{"compound": "tetragonal polymorph of ZrO2 (P42/nmc)", "system": "clamped to the polar phase's (111) plane at -3% biaxial strain, in its own lowest orientation", "method": "r2SCAN+rVV10", "remark": "the tetragonal cell is distorted, and is tetragonal only on average", "effective number of nearest neighbors of Zr": 6.1, "d_mean(Zr), bond length [angstrom]": 2.127, "effective number of nearest neighbors of O": 3.1, "d_mean(O), bond length [angstrom]": 2.130}
{"compound": "perovskite-structured SrZrO3", "system": "(001) film at -3% biaxial strain, space group P21/m", "method": "r2SCAN+rVV10", "remark": "not checked against measurements", "effective number of neighbours coordinating zirconium": 5.9, "maximum displacement of zirconium atoms from their ideal sites [angstrom]": 0.00, "maximum displacement of oxygen atoms from their ideal sites [angstrom]": 0.53}
{"compound": "tetragonal (P42/nmc) ZrO2 with S on 3.12% of the anion sites", "system": "stress-free, Zr32O62S2 cell", "method": "r2SCAN+rVV10", "remark": "the tetragonal cell is distorted, and is tetragonal only on average", "effective number of nearest neighbors of Zr": 6.2, "d_mean(Zr), bond length [angstrom]": 2.145, "effective number of nearest neighbors of O": 3.2, "d_mean(O), bond length [angstrom]": 2.143, "effective number of nearest neighbors of S": 3.9, "d_mean(S), bond length [angstrom]": 2.548}